Simulation summary

With DFT (LDA), we obtain for the (0001) surface of Mn3Ni (P63/mmc) (5.9 Å film) (remark: doubtful) a magnetic moment of 0.72 μB per atom.

Calculations on osmium replacing iron (site 2 of 3) in Fe$_6$GaSi (No. 123) (dopant: Os, 4.17%) with DFT (r2SCAN) yield a density of states within about 0.4 eV of the Fermi level of 0.725 states/eV per atom, a spin polarisation near the Fermi level of -40.85 %, a net spin moment of the cell of 52.43 μB and a largest spin moment on one atom of 2.616 μB.

With hybrid DFT (HSE06), we obtain for the (10-10) surface of TaNiGa (P-62m) (5.4 Å film) (remark: doubtful: it includes the strain energy of another functional's geometry) a surface energy of 2.86 J/m².

With PBEsol+SOC, we obtain for a (001)-oriented film of Ge$_2$NbSc$_2$Ta (thickness ≈ 15 Å, Ti substituted for the outermost Sc) a density of states within about 0.2 eV of the Fermi level of 1.082 states/eV per atom, a largest spin moment on one atom of 0.407 μB and a largest orbital moment on one atom, in size of 0.033 μB.